Calculated properties

formula, system, method, remark, molecular adsorption energy (negative if bound) [eV]
amorphous SiO2 with 4.1 OH per nm², "methoxo(methyl)bis(methylcyclopentadienyl)hafnium adsorbed on a full inhibitor layer of bis(dimethylamino)dimethylsilane (bound by SiMe2(NMe2)2 + H* → SiC4H12N* + C2H7N; 2.1 per nm²), less one molecule per cell,, 1.45 nm² cell", HSE06-D3(BJ)//r²SCAN+rVV10, not checked against measurements; one patch of a glass that a learned potential made; the reference layer relaxed to a lower form; the slab has a lower form, -1.03
amorphous Si3N4 with 4.3 NH2 and 4.3 NH per 100 Å² of surface, "Mo(CO)6 adsorbed on a full inhibitor layer of 1,2,4-triazole (bound by triazole + NH2* → C2H2N3* + NH3; 3.4 per nm²), 1.16 nm² supercell", rev-vdW-DF2//r²SCAN+rVV10, not checked against measurements; one patch of a glass that a learned potential made; the slab has a lower form, -0.53